DFT results

Crystal	Space group	Case	Method	Result	measured
O4 Ra2 Th1	#55	-	hybrid DFT (HSE06)	calculated E_gap 4.18 eV	-
As1 Au1 Na2	#63	-	hybrid DFT (HSE06)	calculated smallest valence-to-conduction band separation at the same k-point 0.81 eV; calculated electronic band gap E_g with SOC included 0.70 eV; volumetric mass density 5.78 g/cm³; energy relative to competing phases -71 meV/atom	-
Ba1 Be1 O7 P2	#5	-	DFT (r2SCAN)	volume per atom 12.7 Å^3/atom	-
Ca3(BO3)2	R-3c	-	DFT (r2SCAN)	magnetization M 0.00 μB per atom	-
Ca1 Cu2 O4	#88	-	DFT (PBE)	volume per atom 11.4 Å^3/atom	-
Br5 Mn4 P1	#12	-	r²SCAN+U+rVV10	calculated E_gap 2.44 eV	-
Fe1 Mo2 Nb1 Se8	#25	-	r²SCAN+rVV10	formation enthalpy -0.67 eV per atom	-
C1 Se1 Ti2	#194	-	DFT (PBE)	calculated E_gap 0.00 eV	-
ReO3-type ferric fluoride	#221	-	r²SCAN+U	volumetric mass density 3.27 g/cm³; energy relative to competing phases 9 meV/atom	FeF3 (hexagonal): density 3.52 g/cm³
perovskite iron titanium trioxide	-	-	r²SCANh	magnetization M 0.00 μB per atom	-
triberyllium diphosphide	#137	-	a learned potential, harmonic, on a structure that the potential relaxed and DFT didn't	lowest zone-center optical phonon frequency (MLIP, imaginary shown as negative) 69 cm^-1; MLIP highest zone-center phonon frequency without the non-analytical correction 663 cm^-1; lowest cell-doubling zone-boundary phonon frequency (MLIP, imaginary modes shown as negative) 87 cm^-1; largest imaginary phonon frequency from a machine-learning potential (given as negative, 0 if none) 0 cm^-1; upper limit of the phonon spectrum predicted by an ML potential 663 cm^-1; first moment of the normalised phonon DOS from a machine-learned potential 380 cm^-1	-
Ba2 Cr1 O6 Ru1	#166	transition: Curie	PBE force theorem, Monte Carlo	Curie temperature T_C from force-theorem exchange parameters 563 K	-
Br2 Cl7 Fe2 Rb3	#12	element: Fe	r²SCAN+U+V	average Hubbard interaction ⟨U⟩ by the linear-response (LR) method at the r2SCAN level 4.00 eV; r2SCAN linear-response inter-site V averaged over the ligands 0.04 eV	-
B2 Cs1 Nb1 O6	#31	-	r²SCAN+rVV10	bulk elastic modulus 56 GPa	-
half-Heusler ZrNiGe	#216	-	DFT (PBE)	volume per atom 17.1 Å^3/atom	-
B1 Ga1 S3	#9	-	r²SCANh	magnetization M 0.00 μB per atom	-
diboron trioxide	#5	-	DFT (r2SCAN)	clamped-ion permittivity ε_∞ computed with the r2SCAN functional 1.57	-
Ag1 Cd2 In1 S4	#8	-	HSEsol	magnetization M 0.00 μB per atom	-
N2 Te1 Th2	#139	-	DFT (PBE)	calculated smallest valence-to-conduction band separation at the same k-point 1.64 eV	-
VMoCl6	F222	-	a test of r²SCAN+U+rVV10's magnetic order (no splitting calculated)	average altermagnetic spin splitting (HSE06) 0.000 eV	-
K5 Mo2 S10 Sc3	#12	-	r²SCAN+rVV10	maximum local magnetic moment 1.43 μB; magnetic polarization J 0.00 T; E(lowest non-FM order) − E(FM) -153 meV per magnetic atom	-
Li2LaRh	Fm-3m	-	r²SCANh	magnetization M 0.00 μB per atom	-
beryllium arsenide	#122	ion: Be, by: vacancy, directions: 1	a learned potential (on structures that it relaxed and DFT didn't)	activation energy for beryllium migration by the vacancy mechanism along the most favourable path, from a machine-learned interatomic potential 0.47 eV	-
Fe2 Se4 Sr1	#87	-	r²SCAN+rVV10	calculated smallest valence-to-conduction band separation at the same k-point 1.37 eV	-
Cs3 F6 La1	#225	-	DFT (PBE)	calculated E_gap 5.33 eV	-
potassium hexafluoroyttrate	#14	-	hybrid DFT (HSE06)	calculated smallest valence-to-conduction band separation at the same k-point 8.84 eV	-
CuBeAs	P4/nmm	-	DFT (r2SCAN)	volume per atom 14.0 Å^3/atom	-
I1 Te1 Zr1	#166	-	r²SCAN+rVV10	volumetric mass density 6.13 g/cm³; crystal binding energy relative to isolated atoms 4.30 eV per atom; density of states at the Fermi energy 0.68 per eV per atom	-
UTc2Ga	P63/mmc	-	DFT (PBE)	volume per atom 18.8 Å^3/atom	-
B1 Ni4 Sc1	#191	-	DFT (r2SCAN)	shear elastic modulus 85 GPa; E-modulus 222 GPa	-
N1 O1 U1	#216	-	hybrid DFT (HSE06)	calculated E_gap 1.20 eV	-
CsNa3Th2F12	R3	-	DFT (r2SCAN)	calculated E_gap 7.42 eV	-